Formula & Symmetry & System & Method & Average nearest-neighbor distance [Å] & Slab thickness d between the centres of the outermost atoms [Å] & Shortest interatomic contact [Å] \\
\hline
TaMn & Cmmm & (100) surface, 9.6 Å film & DFT (PBE) & 2.549 & 8.097 & 2.484 \\